With DFT-LDA, we obtain for Al2MoTi (No. 123) a calculated Eg of 0.0 eV. Calculations on C4GePb2Si3 (No. 119) (same cell size and shape as Sn2Si3C4Ge) with GGA-PBEsol yield a calculated Eg of 0.0 eV. With GGA-PBEsol, we obtain for Ag3Br3INa (No. 8) a calculated Eg of 1.5 eV. With HSE, we obtain for Cl2HK (No. 166) a calculated Eg of 6.7 eV. With r²SCAN, we obtain for Hg3MgS4 (No. 215) a calculated Eg of 0.8 eV. Calculations on InIrRhTi (No. 119) (under biaxial strain of +0.5% in the (001) plane) with HSE yield a calculated Eg of 0.0 eV. Calculations on GaBP2 (Pmc21) with MS1 yield a calculated Eg of 0.7 eV. Calculations on Mg3Pd6Sc2Zr (No. 71) with HSE yield a calculated Eg of 0.0 eV. With vdW-DF, we obtain for Ge4MoSi4WZr2 (No. 21) a calculated Eg of 0.0 eV. Calculations on Cd2HgS3SeZn (No. 6) with HSE yield a calculated Eg of 1.5 eV. Calculations on Zr4InGa (I422) with HSE yield a calculated Eg of 0.0 eV. With optB86b-vdW, we obtain for Ag4AuRh (No. 47) a calculated Eg of 0.0 eV.